Simulation summary

Task: estimate the vdW-DF2 result for a Ta_Mo center in MoNbTi in #156 (site fraction 1/9).
Answer: near-Fermi-level density of states (DOS, window half-width ≈ 0.4 eV) 1.202 states/eV per atom

Task: estimate the DFT-HSE06 result for Pb substituting for Ti in MgTi2O4 in I41/amd (1 in 8).
Answer: near-Fermi-level density of states (DOS, window half-width ≈ 0.4 eV) 0.005 states/eV per atom, net spin magnetization integrated over the cell 6 Bohr magnetons and highest spin moment of any atom 1.079 Bohr magnetons

Q: What does vdW-DF2 give for Pt substituting for Ru in PuRu2 in Fd-3m (1 in 16) (remark: doubtful)?
A: The near-Fermi-level density of states (DOS, window half-width ≈ 0.4 eV) is 2.169 states/eV per atom, the DOS spin polarization near EF is 62.24 %, the net spin magnetization integrated over the cell is 32.14 Bohr magnetons and the highest spin moment of any atom is 4.881 Bohr magnetons.

Task: estimate the DFT-r2SCAN result for A15 triniobium aluminide.
Answer: near-Fermi-level density of states (DOS, window half-width ≈ 0.4 eV) 1.190 states/eV per atom

Task: estimate the DFT (LDA) result for Zn substituting for Ga in CoGaSn in F-43m (1 in 8).
Answer: near-Fermi-level density of states (DOS, window half-width ≈ 0.4 eV) 0.713 states/eV per atom

Q: What does DFT-r2SCAN give for AgLi2Y2La in #107?
A: The near-Fermi-level density of states (DOS, window half-width ≈ 0.4 eV) is 1.000 states/eV per atom and the mixing enthalpy with respect to P4/mmm LaY2Ag3 and P4/mmm LaY2Li3 is -17.95 meV atom⁻¹.

Q: What does DFT-HSE06 give for a v_V^{0} center in RuMoVTa in #99 (32-atom simulation cell)?
A: The near-Fermi-level density of states (DOS, window half-width ≈ 0.4 eV) is 0.428 states/eV per atom.

Task: estimate the DFT (LDA) result for an In_i^{0} center in InZnZr2 in #123 (32-atom simulation cell) (remark: doubtful: a label or description may not fit the structure that was computed).
Answer: near-Fermi-level density of states (DOS, window half-width ≈ 0.4 eV) 0.770 states/eV per atom